2H-Si0.5Ge0.5 | r2SCAN (remark: doubtful: it includes the strain energy of another functional's geometry) | E − E(Cm): 23.36 meV per atom
2H-SiC (space group P63mc), initially wurtzite | PET-OMat-S (machine-learned potential) | E − E(Cm): -593.0 meV per atom